zirconium silicate (ZrSiO4), H_i diffusion, zircon-type, q = +1
functional: CCSD(T) embedded in RPA+
remark: this method missed its lab check
ΔEm ([0 0 1] direction): 0.45 eV